Computed values

crystal, case, theory, remark, segregation energy ΔE_seg from a bulk Mo substitutional site (negative if bound) [eV]
Mn at the Σ19 (116)[1-10] symmetric tilt grain boundary in bcc Mo, "one Mo atom replaced by solute per 0.61 nm² of GB, 1.9 Å from the boundary plane", DFT-r2SCAN, this method missed its lab check, -0.23